Computed values

At the DFT (PBE) level, a two-dimensional crystal of SbP (+1.5% in-plane biaxial strain) shows a strain energy E$_s$ of 3.158 meV atom⁻¹ and a mean in-plane 2D stress (positive = tensile) of 0.718 N/m.